Sc6Al2N (Fm-3m), Ga substituting for Al, 1 in 8
functional: PET-OMAD-S (machine-learned potential)
substitution energy E_sub: -0.36 eV

orthorhombic Sb2Se3 (No. 62), iodine dopant on a selenium site (ISe) (3-fold site), 1 in every 24 substituted
functional: LDA
remark: doubtful: it includes the strain energy of another functional's geometry
substitution energy E_sub: -0.03 eV

Hg2Zn6S5Se3 (R3m), Te substituting for Se (site 1 of 3), 1 in 9
functional: r2SCAN+D3(BJ)
remark: doubtful: it includes the strain energy of another functional's geometry
substitution energy E_sub: 0.85 eV

NiAs-type TiSe (P63/mmc), Fe substituting for Ti, 1 in 18
functional: PBEsol
substitution energy E_sub: 2.45 eV